First-principles data

formula & symmetry & functional & result \\
\hline
C12H14O4Zn & Cc, No. 9 & r²SCAN+rVV10 & elastic tensor component C44 10.5 GPa; elastic tensor component C55 21.8 GPa; elastic tensor component C66 13.9 GPa; elastic tensor component C15 18.6 GPa; elastic tensor component C25 1.8 GPa; elastic tensor component C35 15.1 GPa \\
LiDyW2O8 (lithium dysprosium double tungstate) & P2/c, No. 13 & r2SCAN & elastic tensor component C46 15.8 GPa \\
NaBa2Cu3O6 & Fmmm & r2SCAN & elastic tensor component C44 31.3 GPa; elastic tensor component C55 26.8 GPa; elastic tensor component C66 29.2 GPa \\
Zn6AuNi5 & Cmmm, No. 65 & r2SCAN & elastic tensor component C44 92.7 GPa; elastic tensor component C55 98.8 GPa; elastic tensor component C66 85.8 GPa \\
BaMgMnS3 & Cmcm & r2SCAN & elastic tensor component C11 96.9 GPa; elastic tensor component C12 33.7 GPa; elastic tensor component C13 34.8 GPa; elastic tensor component C22 89.3 GPa; elastic tensor component C23 24.1 GPa; elastic tensor component C33 84.1 GPa \\
Al7Ag4 & P1, No. 1 & r2SCAN & elastic tensor component C45 10.5 GPa; elastic tensor component C46 11.1 GPa; elastic tensor component C56 -1.0 GPa \\
Zn6Au4Ba & P-6m2, No. 187 & r2SCAN & elastic tensor component C11 111 GPa; elastic tensor component C12 81.8 GPa; elastic tensor component C13 75.0 GPa; elastic tensor component C33 119 GPa; elastic tensor component C44 23.0 GPa \\
AgCrTiS4 & P2/m & r2SCAN & elastic tensor component C44 6.6 GPa; elastic tensor component C55 15.9 GPa; elastic tensor component C66 46.2 GPa; elastic tensor component C15 -0.7 GPa; elastic tensor component C25 3.7 GPa; elastic tensor component C35 6.3 GPa \\